Relaxed structures from a DFT study of Au on Ge's site at the 90° Shockley partial in Ge (Fd-3m)

They can include metastable forms and reference structures, such as a clean host or a free molecule. Learned potentials proposed many of the starting structures, and made any amorphous part.

The defect in the dipole's cell (AuGe575, charge -1), relaxed in r2SCAN:
576
Lattice="19.6782 -19.7375 0.0104 21.9969 19.7375 -0.0297 0 0 16.0607" pbc="T T T"
Ge 20.502 -16.854 0.015
Ge 22.783 -16.015 0.014
Ge 15.73 -13.566 0.012
Ge 22.693 -13.557 0.01
Ge 18.05 -12.738 0.014
Ge 24.972 -12.689 0.007
Ge 11.01 -10.296 0.016
Ge 18.022 -10.271 0.009
Ge 24.949 -10.248 0.002
Ge 20.344 -9.452 0.007
Ge 20.378 -6.99 0.008
Ge 27.274 -6.99 -0.007
Ge 15.735 -6.16 0.003
Ge 22.703 -6.165 0.003
Ge 29.582 -6.189 0.015
Ge 8.614 -6.143 0.01
Ge 8.53 -3.666 -0.002
Ge 15.837 -3.691 0.003
Ge 22.808 -3.704 0.004
Ge 29.614 -3.742 0.024
Ge 3.829 -2.876 0.021
Ge 18.209 -2.881 0.002
Ge 25.14 -2.877 -0.007
Ge 18.522 -0.429 0.009
Ge 1.127 0.417 0.032
Ge 20.856 0.415 -0.01
Ge 35.52 2.819 0.003
Ge 7.67 2.92 -0.004
Ge 21.15 2.867 0
Ge 14.355 3.02 0.017
Ge 30.614 3.589 0.036
Ge 23.499 3.695 0.002
Ge 37.823 3.705 -0.005
Ge 16.659 3.764 0.003
Ge 30.636 6.093 0.007
Ge 16.72 6.201 0.006
Ge 23.606 6.154 0.001
Ge 32.989 6.936 -0.013
Ge 19.027 7.003 -0.003
Ge 25.944 6.979 0
Ge 12.159 9.46 -0.015
Ge 19.048 9.452 0.005
Ge 25.989 9.45 -0.002
Ge 14.458 10.253 0.02
Ge 21.348 10.283 0.036
Ge 28.322 10.261 0.012
Ge 21.319 12.737 -0.006
Ge 28.293 12.74 -0.005
Ge 16.733 13.499 -0.021
Ge 23.624 13.563 -0.012
Ge 23.523 16.024 -0.013
Ge 18.9 16.831 -0.02
Ge 3.493 -0.412 0.082
Ge 7.948 0.452 0.072
Ge 14.443 12.685 0.054
Ge 31.927 -2.986 0.151
Ge 13.923 0.642 0.275
Ge 32.485 -0.643 0.681
Ge 11.603 0.65 1.304
Ge 34.795 -0.635 1.724
Ge 11.04 3.002 1.841
Ge 12.2 -6.082 1.943
Ge 12.236 -3.576 1.875
Ge 24.342 0.401 1.937
Ge 8.711 7.071 1.937
Ge 17.043 -16.856 2.022
Ge 19.337 -16.014 2.024
Ge 19.232 -13.557 2.018
Ge 26.121 -13.524 1.999
Ge 14.498 -12.797 2.019
Ge 21.535 -12.731 2.015
Ge 14.503 -10.3 2.011
Ge 21.505 -10.274 2.011
Ge 28.376 -10.244 1.981
Ge 16.842 -9.465 2.02
Ge 30.69 -9.492 2.001
Ge 9.843 -9.437 2.026
Ge 23.808 -9.438 2.012
Ge 30.69 -7.073 2.008
Ge 16.879 -6.985 2.022
Ge 23.838 -6.987 2.01
Ge 9.847 -6.925 2.013
Ge 19.224 -6.172 2.017
Ge 26.149 -6.167 2.003
Ge 5.033 -3.688 2.034
Ge 19.33 -3.705 2.02
Ge 26.24 -3.712 2.005
Ge 35.228 -3.025 2.009
Ge 21.679 -2.878 2.009
Ge 28.552 -2.906 2.041
Ge 7.355 -2.825 2.044
Ge 14.68 -2.816 1.987
Ge 21.968 -0.423 1.99
Ge 28.805 -0.44 1.959
Ge 17.492 0.423 2.038
Ge 39.366 0.417 1.986
Ge 4.261 2.888 2.015
Ge 17.717 2.88 2.015
Ge 24.657 2.853 1.994
Ge 34.166 3.531 2
Ge 27.049 3.649 1.989
Ge 20.04 3.703 2.01
Ge 6.505 3.772 1.98
Ge 13.268 3.899 1.997
Ge 27.122 6.132 1.997
Ge 34.15 6.053 1.993
Ge 20.144 6.161 2.006
Ge 13.296 6.304 2.01
Ge 29.486 6.923 2.038
Ge 15.606 7.033 2.014
Ge 22.466 6.989 2.005
Ge 29.513 9.428 2.015
Ge 15.607 9.461 2.025
Ge 22.505 9.451 2.003
Ge 17.898 10.274 2.008
Ge 24.825 10.28 2.003
Ge 17.873 12.719 2.006
Ge 24.796 12.748 2
Ge 20.157 13.561 1.999
Ge 27.117 13.58 2.003
Ge 20.052 16.009 1.991
Ge 22.332 16.848 1.992
Ge 22.015 19.31 2.002
Ge 32.98 -6.283 2.102
Ge 15.178 -0.385 2.085
Ge 4.667 0.437 2.088
Ge 31.703 2.766 2.114
Ge 32.961 -3.86 2.161
Ge 7.082 -0.354 2.197
Ge 31.101 0.355 2.415
Ge 11.74 -0.356 3.607
Ge 35.758 0.351 3.828
Ge 11.131 -2.764 3.909
Ge 38.172 -0.44 3.936
Ge 27.662 0.389 3.941
Ge 9.883 3.857 3.86
Ge 9.869 6.281 3.92
Ge 20.511 -16.849 4.031
Ge 22.789 -16.007 4.032
Ge 15.722 -13.586 4.021
Ge 22.689 -13.557 4.024
Ge 18.044 -12.752 4.024
Ge 24.975 -12.724 4.017
Ge 11.008 -10.303 4.029
Ge 18.022 -10.285 4.021
Ge 24.941 -10.281 4.016
Ge 20.344 -9.462 4.02
Ge 27.234 -9.463 4
Ge 13.336 -9.43 4.009
Ge 20.38 -7 4.018
Ge 27.24 -7.035 4.009
Ge 13.354 -6.924 3.985
Ge 29.551 -6.304 4.013
Ge 22.7 -6.168 4.016
Ge 8.684 -6.054 4.031
Ge 15.716 -6.132 4.026
Ge 29.575 -3.898 4.025
Ge 36.341 -3.779 4.044
Ge 22.804 -3.712 4.012
Ge 15.791 -3.65 4.033
Ge 8.671 -3.532 4.024
Ge 3.799 -2.886 4.031
Ge 18.186 -2.866 4.028
Ge 25.126 -2.885 4.009
Ge 3.474 -0.422 4.037
Ge 25.35 -0.427 3.987
Ge 1.147 0.426 4.01
Ge 20.873 0.413 4.032
Ge 28.153 2.824 4.043
Ge 35.481 2.822 3.981
Ge 14.291 2.908 3.981
Ge 21.163 2.868 4.014
Ge 7.618 3.019 4.014
Ge 16.604 3.71 4.017
Ge 23.514 3.692 4
Ge 37.805 3.682 3.99
Ge 16.697 6.164 4.019
Ge 23.618 6.157 4.005
Ge 32.989 6.924 4.015
Ge 19.008 6.98 4.013
Ge 25.959 6.985 4.003
Ge 12.155 7.074 4.013
Ge 19.036 9.432 4.006
Ge 12.152 9.492 4.021
Ge 26.007 9.467 4.005
Ge 14.466 10.242 4.042
Ge 21.336 10.271 3.966
Ge 28.345 10.296 4.012
Ge 21.309 12.725 4.003
Ge 28.34 12.794 4.006
Ge 16.732 13.515 4.029
Ge 23.612 13.552 4.006
Ge 23.502 16.01 3.999
Ge 18.906 16.847 4.001
Ge 18.501 -0.413 4.085
Ge 14.033 0.446 4.063
Ge 30.63 6.084 4.087
Ge 14.459 12.664 4.077
Ge 31.806 -3.005 4.183
Ge 30.601 3.578 4.152
Ge 8.047 0.631 4.3
Ge 31.239 -0.651 4.719
Ge 10.358 0.642 5.34
Ge 28.917 -0.64 5.749
Ge 39.347 0.407 5.944
Ge 10.917 2.984 5.868
Ge 22.498 9.444 5.927
Ge 17.013 -16.867 6.034
Ge 19.316 -16.03 6.037
Ge 19.22 -13.569 6.035
Ge 26.122 -13.505 6.038
Ge 14.548 -12.743 6.029
Ge 21.525 -12.743 6.033
Ge 14.525 -10.264 6.015
Ge 21.493 -10.285 6.031
Ge 28.39 -10.255 6.002
Ge 23.796 -9.457 6.023
Ge 30.691 -9.46 6.041
Ge 9.837 -9.442 6.037
Ge 16.859 -9.449 6.026
Ge 16.892 -6.98 6.022
Ge 23.82 -7.01 6.025
Ge 30.687 -7.039 6.046
Ge 9.848 -6.935 6.033
Ge 19.234 -6.17 6.024
Ge 26.126 -6.203 6.018
Ge 12.196 -6.09 6.008
Ge 26.185 -3.766 6.021
Ge 5.017 -3.708 6.027
Ge 19.343 -3.71 6.022
Ge 12.224 -3.587 5.983
Ge 28.488 -3.019 6.007
Ge 21.691 -2.879 6.02
Ge 35.179 -2.927 6.031
Ge 7.318 -2.819 6.02
Ge 34.895 -0.457 5.953
Ge 21.984 -0.427 6.032
Ge 24.316 0.424 6.015
Ge 4.268 2.903 6.028
Ge 17.702 2.869 6.027
Ge 24.624 2.88 6.027
Ge 13.227 3.742 5.996
Ge 20.032 3.695 6.018
Ge 26.993 3.704 6.028
Ge 34.309 3.663 6.028
Ge 6.517 3.799 6.041
Ge 34.223 6.141 6.017
Ge 13.261 6.188 6.003
Ge 20.141 6.157 6.021
Ge 27.076 6.18 6.045
Ge 8.731 7.05 5.956
Ge 15.567 6.986 6.025
Ge 22.468 6.982 6.007
Ge 15.601 9.426 6.043
Ge 29.495 9.46 6.034
Ge 17.909 10.231 6.027
Ge 24.82 10.263 6.009
Ge 17.89 12.675 6.019
Ge 24.791 12.732 6.011
Ge 20.172 13.54 6.025
Ge 27.108 13.563 6.012
Ge 20.065 16.002 6.009
Ge 22.341 16.855 6.008
Ge 22.036 19.32 5.98
Ge 32.989 -6.27 6.091
Ge 32.96 -3.848 6.143
Ge 14.635 -2.816 6.066
Ge 6.802 -0.381 6.129
Ge 4.499 0.437 6.067
Ge 17.319 0.426 6.094
Ge 31.985 2.8 6.141
Ge 29.443 6.971 6.06
Ge 14.892 -0.348 6.202
Ge 32.616 0.387 6.435
Ge 10.229 -0.386 7.618
Ge 10.855 -2.799 7.912
Ge 27.944 0.352 7.851
Ge 36.044 0.376 7.926
Ge 9.889 3.847 7.911
Ge 20.501 -16.856 8.046
Ge 22.783 -16.017 8.044
Ge 15.731 -13.565 8.043
Ge 22.693 -13.559 8.04
Ge 18.05 -12.737 8.044
Ge 24.972 -12.691 8.038
Ge 11.003 -10.295 8.048
Ge 18.021 -10.27 8.04
Ge 24.949 -10.249 8.034
Ge 13.342 -9.455 8.025
Ge 20.343 -9.45 8.038
Ge 27.252 -9.432 8.009
Ge 13.377 -6.966 8.001
Ge 20.377 -6.988 8.038
Ge 27.274 -6.992 8.025
Ge 15.732 -6.162 8.032
Ge 22.702 -6.163 8.034
Ge 29.582 -6.191 8.048
Ge 8.618 -6.138 8.036
Ge 36.335 -3.808 8.012
Ge 8.534 -3.66 8.028
Ge 15.833 -3.693 8.033
Ge 22.806 -3.701 8.034
Ge 18.206 -2.884 8.03
Ge 25.138 -2.874 8.026
Ge 18.517 -0.433 8.039
Ge 25.517 -0.428 7.959
Ge 38.347 -0.448 7.988
Ge 20.853 0.41 8.015
Ge 28.196 2.822 7.989
Ge 35.523 2.815 8.035
Ge 7.672 2.927 8.022
Ge 21.143 2.86 8.031
Ge 14.351 3.017 8.044
Ge 23.481 3.719 8.03
Ge 37.824 3.706 8.027
Ge 16.653 3.758 8.032
Ge 30.636 6.095 8.047
Ge 16.714 6.196 8.029
Ge 9.866 6.268 7.965
Ge 32.989 6.936 8.021
Ge 12.166 7.039 8.009
Ge 19.016 6.998 8.03
Ge 19.118 9.448 8.02
Ge 12.173 9.459 8.019
Ge 21.459 10.193 7.962
Ge 28.3 10.269 8.038
Ge 21.35 12.663 8.014
Ge 28.298 12.75 8.026
Ge 16.742 13.494 8.019
Ge 23.629 13.571 8.023
Ge 23.526 16.027 8.012
Ge 18.91 16.818 8.02
Ge 29.615 -3.744 8.056
Ge 3.833 -2.87 8.051
Ge 3.495 -0.408 8.111
Ge 1.127 0.415 8.062
Ge 7.952 0.462 8.097
Ge 30.611 3.591 8.07
Ge 23.549 6.195 8.069
Ge 25.898 7.016 8.054
Ge 25.944 9.494 8.069
Ge 14.479 10.248 8.059
Ge 14.45 12.682 8.088
Ge 31.927 -2.988 8.184
Ge 13.92 0.638 8.305
Ge 32.486 -0.645 8.714
Ge 11.6 0.651 9.336
Ge 34.797 -0.638 9.754
Ge 12.228 -3.582 9.906
Ge 11.04 3.004 9.871
Ge 19.232 -13.557 10.049
Ge 26.124 -13.524 10.029
Ge 14.499 -12.796 10.049
Ge 21.535 -12.731 10.045
Ge 14.5 -10.298 10.041
Ge 21.504 -10.274 10.042
Ge 28.382 -10.246 10.012
Ge 16.839 -9.464 10.05
Ge 30.697 -9.494 10.032
Ge 23.807 -9.438 10.042
Ge 30.693 -7.075 10.039
Ge 23.837 -6.986 10.04
Ge 9.842 -6.926 10.043
Ge 19.221 -6.171 10.047
Ge 26.148 -6.167 10.033
Ge 12.195 -6.086 9.974
Ge 26.239 -3.713 10.035
Ge 35.231 -3.028 10.039
Ge 21.676 -2.876 10.039
Ge 14.669 -2.829 10.018
Ge 21.964 -0.42 10.02
Ge 28.805 -0.444 9.989
Ge 24.334 0.415 9.967
Ge 39.37 0.416 10.017
Ge 17.679 2.836 10.044
Ge 4.263 2.888 10.045
Ge 24.64 2.874 10.023
Ge 34.168 3.529 10.031
Ge 19.99 3.634 10.041
Ge 27.036 3.663 10.019
Ge 6.507 3.772 10.01
Ge 13.27 3.898 10.028
Ge 20.068 6.065 10.037
Ge 27.099 6.149 10.027
Ge 34.153 6.053 10.023
Ge 13.302 6.304 10.041
Ge 15.613 7.031 10.044
Ge 22.294 6.998 10.038
Ge 8.716 7.07 9.967
Au 22.536 9.435 10.032
Ge 29.492 9.438 10.046
Ge 17.967 10.258 10.039
Ge 24.771 10.426 10.036
Ge 17.896 12.703 10.037
Ge 24.867 12.842 10.03
Ge 20.197 13.502 10.029
Ge 27.168 13.646 10.033
Ge 20.071 15.966 10.021
Ge 22.337 16.842 10.023
Ge 22.017 19.305 10.032
Ge 17.044 -16.857 10.052
Ge 19.338 -16.015 10.055
Ge 9.829 -9.435 10.056
Ge 16.876 -6.985 10.052
Ge 32.983 -6.286 10.132
Ge 19.327 -3.704 10.051
Ge 5.065 -3.642 10.063
Ge 28.551 -2.908 10.071
Ge 7.38 -2.793 10.074
Ge 15.161 -0.405 10.115
Ge 4.673 0.438 10.119
Ge 17.468 0.392 10.068
Ge 31.704 2.765 10.144
Ge 29.469 6.931 10.068
Ge 15.656 9.458 10.056
Ge 32.964 -3.862 10.192
Ge 7.098 -0.332 10.228
Ge 31.101 0.355 10.444
Ge 11.737 -0.355 11.64
Ge 11.132 -2.763 11.943
Ge 35.763 0.346 11.856
Ge 9.886 3.86 11.893
Ge 24.976 -12.726 12.047
Ge 24.941 -10.282 12.044
Ge 20.343 -9.461 12.049
Ge 27.234 -9.464 12.027
Ge 13.332 -9.43 12.039
Ge 20.379 -6.999 12.048
Ge 27.239 -7.037 12.038
Ge 13.351 -6.925 12.016
Ge 29.55 -6.305 12.041
Ge 22.699 -6.166 12.046
Ge 22.803 -3.709 12.042
Ge 25.124 -2.881 12.036
Ge 38.179 -0.451 11.963
Ge 25.347 -0.422 12.012
Ge 1.148 0.424 12.041
Ge 27.661 0.39 11.967
Ge 35.484 2.819 12.01
Ge 14.287 2.906 12.015
Ge 21.156 2.861 12.044
Ge 7.619 3.026 12.048
Ge 16.598 3.705 12.049
Ge 23.496 3.715 12.031
Ge 37.806 3.683 12.019
Ge 23.563 6.197 11.996
Ge 9.874 6.282 11.951
Ge 32.988 6.925 12.041
Ge 18.997 6.974 12.042
Ge 25.915 7.022 12.01
Ge 12.162 7.074 12.044
Ge 12.167 9.493 12.048
Ge 25.969 9.511 11.996
Ge 28.329 10.306 12.049
Ge 21.345 12.65 12.039
Ge 28.348 12.804 12.036
Ge 16.74 13.51 12.05
Ge 23.619 13.559 12.031
Ge 23.506 16.013 12.035
Ge 18.916 16.831 12.022
Ge 20.511 -16.851 12.061
Ge 22.789 -16.009 12.062
Ge 15.723 -13.585 12.051
Ge 22.689 -13.558 12.054
Ge 18.045 -12.751 12.053
Ge 11.002 -10.302 12.057
Ge 18.021 -10.284 12.051
Ge 15.714 -6.134 12.058
Ge 8.69 -6.049 12.066
Ge 29.574 -3.899 12.055
Ge 36.346 -3.783 12.072
Ge 15.788 -3.653 12.065
Ge 8.676 -3.526 12.056
Ge 3.804 -2.881 12.061
Ge 18.183 -2.869 12.061
Ge 3.477 -0.419 12.069
Ge 18.496 -0.417 12.117
Ge 14.03 0.444 12.094
Ge 20.87 0.408 12.067
Ge 28.151 2.824 12.062
Ge 30.63 6.087 12.107
Ge 16.691 6.159 12.057
Ge 19.108 9.427 12.052
Ge 14.486 10.238 12.064
Ge 21.449 10.177 12.104
Ge 14.466 12.661 12.104
Ge 31.805 -3.005 12.211
Ge 30.599 3.58 12.178
Ge 8.051 0.641 12.336
Ge 31.238 -0.652 12.748
Ge 10.358 0.645 13.375
Ge 28.916 -0.64 13.776
Ge 10.918 2.985 13.902
Ge 14.526 -10.264 14.044
Ge 28.39 -10.255 14.028
Ge 26.126 -6.203 14.046
Ge 12.196 -6.091 14.043
Ge 26.185 -3.766 14.048
Ge 12.224 -3.588 14.016
Ge 28.488 -3.019 14.035
Ge 34.894 -0.457 13.981
Ge 24.316 0.424 14.041
Ge 39.348 0.407 13.971
Ge 24.625 2.88 14.045
Ge 13.227 3.743 14.03
Ge 20.033 3.695 14.049
Ge 26.993 3.704 14.044
Ge 34.223 6.141 14.043
Ge 13.261 6.189 14.04
Ge 20.142 6.158 14.048
Ge 27.077 6.18 14.029
Ge 8.731 7.05 13.986
Ge 17.91 10.231 14.043
Ge 24.824 10.263 14.049
Ge 17.891 12.676 14.043
Ge 24.793 12.732 14.039
Ge 20.174 13.537 14.029
Ge 27.11 13.564 14.042
Ge 20.066 16.001 14.038
Ge 22.342 16.855 14.039
Ge 22.036 19.32 14.013
Ge 17.013 -16.867 14.062
Ge 19.317 -16.03 14.067
Ge 19.22 -13.569 14.065
Ge 26.121 -13.505 14.07
Ge 14.547 -12.743 14.058
Ge 21.525 -12.743 14.063
Ge 21.493 -10.285 14.06
Ge 23.796 -9.457 14.051
Ge 30.691 -9.46 14.063
Ge 9.84 -9.441 14.069
Ge 16.859 -9.449 14.056
Ge 16.892 -6.98 14.053
Ge 23.82 -7.01 14.054
Ge 30.687 -7.039 14.073
Ge 9.849 -6.935 14.066
Ge 32.988 -6.27 14.114
Ge 19.234 -6.171 14.056
Ge 5.018 -3.708 14.059
Ge 19.343 -3.71 14.055
Ge 21.691 -2.879 14.054
Ge 35.178 -2.926 14.055
Ge 7.319 -2.819 14.05
Ge 14.635 -2.816 14.099
Ge 21.984 -0.427 14.065
Ge 4.5 0.436 14.1
Ge 17.319 0.426 14.126
Ge 4.268 2.903 14.059
Ge 17.702 2.869 14.059
Ge 34.309 3.663 14.055
Ge 6.517 3.799 14.075
Ge 15.567 6.986 14.062
Ge 22.469 6.981 14.054
Ge 29.445 6.971 14.077
Ge 15.602 9.426 14.076
Ge 22.503 9.442 14.135
Ge 29.498 9.46 14.057
Ge 32.96 -3.847 14.17
Ge 6.803 -0.381 14.159
Ge 14.893 -0.348 14.233
Ge 31.985 2.8 14.166
Ge 32.614 0.387 14.462
Ge 10.227 -0.388 15.651
Ge 10.853 -2.801 15.947
Ge 27.945 0.351 15.878
Ge 9.885 3.845 15.943
Ge 27.251 -9.43 16.037
Ge 13.381 -6.966 16.032
Ge 36.329 -3.802 16.039
Ge 25.521 -0.432 15.985
Ge 38.341 -0.438 16.014
Ge 36.038 0.38 15.955
Ge 28.199 2.823 16.009
Ge 9.861 6.266 15.997
Ge 12.159 7.039 16.041
Ge 13.347 -9.455 16.056
